{"compound": "Zn₃Rh₄La₂", "space_group": "Cmce", "method": "r²SCAN", "absorption of a small sphere in water (400 to 700 nm) [μm²/μm³]": 13, "absorption of a small sphere in water (700 to 1350 nm) [μm²/μm³]": 4.2}
{"compound": "PaPb₂Rb₂S₆", "space_group": "C2/m", "method": "r²SCAN+rVV10", "absorption of a small sphere in water (400 to 700 nm) [μm²/μm³]": 4.3, "absorption of a small sphere in water (700 to 1350 nm) [μm²/μm³]": 4.7}
{"compound": "Au₃Zr₅B", "space_group": "P6₃/mcm", "method": "r²SCAN", "absorption of a small sphere in water (400 to 700 nm) [μm²/μm³]": 17, "absorption of a small sphere in water (700 to 1350 nm) [μm²/μm³]": 4.0}
{"compound": "RhNiFeNb", "space_group": "Pmmm", "method": "r²SCAN", "absorption of a small sphere in water (400 to 700 nm) [μm²/μm³]": 7.2, "absorption of a small sphere in water (700 to 1350 nm) [μm²/μm³]": 2.4}